Simulation summary

With DFT-r2SCAN, we obtain for BiAlCl6 [R-3] a ρ_calc of 3.799 g/cc, a ⟨dNN⟩ of 2.384 Å, an a of 6.277 Å, a length of lattice vector c of 17.24 Å and a mean first-shell distance ⟨R⟩ for the Cl site of 2.333 Å. With MACE-MPA-0 (machine-learned potential), we obtain for the Nb-Co-Mo compound NbCo4Mo [C2/m, no. 12] a Hill-averaged shear modulus GH of 65.55 GPa, a Hill-averaged Young's modulus of 176.8 GPa, a νH of 0.349, a vL (polycrystal) of 5.539 km/s, a transverse elastic wave velocity in the polycrystal of 2.668 km/s and an elastic Debye temperature θD of 382.1 K. With DFT-r2SCAN, we obtain for the Np-Ga compound NpGa2 [Fd-3m, no. 227] a magnetic moment of 1.43 μB per atom. Calculations on niobium phosphide (Nb4P5) [I4/m, no. 87] with MACE-MPA-0 (machine-learned potential) yield a formation energy from the elements of -0.59 eV per atom. With PET-OMat-S (machine-learned potential), we obtain for HfZrTa4Mo2C6 [Pm, no. 6] a volume per atom of 12.5 Å3/atom. With MS-B86bl, we obtain for ZnNi5 [Cmmm] a density of states N(E) averaged over approximately EF ± 0.2 eV of 0.899 states/eV per atom, a spin polarisation near the Fermi level of -55.28 % and a largest atomic spin magnetic moment of 0.550 Bohr magnetons. With DFT-HSE06, we obtain for corundum-type V2O3 [R-3c, no. 167] (+3% [11-20] uniaxial strain) a largest atomic spin magnetic moment of 1.900 Bohr magnetons. In experiments on unstrained V2O3 (R-3c), the ordered moment is 1.2 μB (for V). Calculations on GaSbSe3 [Cc, no. 9] with DFT (LDA) yield a CBM effective mass of 0.38 m0.